the lanthanum hafnium titanium oxide La4HfTi3O14 (R-3m) was studied in GGA-PBE (remark: doubtful: it includes the strain energy of another functional's geometry), where its La2Hf2O7–La2Ti2O7 mixing energy (Fd-3m endmembers as reference) equals 2.130 meV atom⁻¹.